First-principles data

r2SCAN+rVV10 run on Br8 K6 Sn1 (R-3, rhombohedral) finished: hole effective mass in the ab plane = 16 mₑ, hole effective mass along c = 18 mₑ
r2SCAN run on Sr3Cu2Fe2O5S2 (I4/mmm) finished: hole effective mass in the ab plane = 0.95 mₑ
r2SCAN+U run on Ba1 Mn2 O7 Ti2 (Imm2, orthorhombic) finished: hole eff. mass (a direction) = 4.5 mₑ
r2SCAN+rVV10 run on In1 Se2 V1 (Cm, monoclinic) finished: effective mass of holes at 18° to the a-axis = 0.59 mₑ, hole effective mass along [010] = 1.2 mₑ, hole effective mass at 18° from the c* axis = 2.0 mₑ
r2SCAN+U run on Co1 Mn5 O24 P6 (P1, triclinic) finished: hole effective mass at 16° from the c* axis = 2.1 mₑ, hole mass mh at 6 degrees from [111] = 4.6 mₑ, hole mass mh at 6 degrees from [1−10] = 30 mₑ
r2SCAN run on Au1 S2 Sc1 (C2/c, monoclinic) finished: m* of holes at 7° from the c-axis = 0.41 mₑ, hole effective mass along [010] = 0.95 mₑ, effective hole mass along a direction tilted 7° from the normal to the b–c plane = 1.3 mₑ
r2SCAN+rVV10 run on C8H12Cl2N2O2 (P-1, triclinic) finished: hole eff. mass (a direction) = 2.2 mₑ
r2SCAN+rVV10 run on Br6 Sc1 Sr1 Tl1 (P-31c, trigonal) finished: hole effective mass in the ab plane = 0.71 mₑ, hole effective mass along c = 0.81 mₑ
r2SCAN run on Ba3SnO4 (Pmn21) finished: hole eff. mass (a direction) = 0.86 mₑ, hole effective mass along [010] = 0.90 mₑ, hole effective mass along c = 1.1 mₑ
r2SCAN+U run on ZnFe2O4 (R3m) finished: hole effective mass in the ab plane = 3.8 mₑ, hole effective mass along c = 5.5 mₑ
r2SCAN run on Ag1 Ce1 Na1 S3 (P2_1/m, monoclinic) finished: hole effective mass along [010] = 1.3 mₑ, hole mass mh at 21 degrees from [101] = 25 mₑ
r2SCAN run on ordered Ba0.5Sr1.5NH (Cm, monoclinic) finished: m* of holes at 10° from the c-axis = 7.2 mₑ, hole effective mass along [010] = 7.4 mₑ, effective hole mass along a direction tilted 10° from the normal to the b–c plane = 11 mₑ